Calculated properties

Compound  Space group  System  Theory  D(E) averaged from about 0.2 eV below to about 0.2 eV above EF [states/eV per atom]
Nb4Rh  R-3m  (0001) surface, 13.8 Å film  PBEsol  1.058